Calculated properties

AuSc₃₁Se₃₂S₁₆ (space group #12); r²SCANh; total magnetic moment per atom: 0.00 μB/atom
Li₂VF₆ (space group #12); r2SCAN meta-GGA (remark: the magnetic order is undecided); total magnetic moment per atom: 0.11 μB/atom
GeWO₅ (space group #85); r²SCAN+U+rVV10; total magnetic moment per atom: 0.00 μB/atom
Ca₂AgN (space group #63); DFT (PBEsol); total magnetic moment per atom: 0.00 μB/atom
KCa₃CeV₃O₁₃ (space group #2); r²SCAN+U; total magnetic moment per atom: 0.00 μB/atom
SrCu2GeS4 (space group P3121); r2SCAN meta-GGA; total magnetic moment per atom: 0.00 μB/atom
InAs₃O₉ (space group #166); r²SCAN+rVV10; total magnetic moment per atom: 0.00 μB/atom
NiTe₃ (space group #10); r²SCAN+rVV10; total magnetic moment per atom: 0.00 μB/atom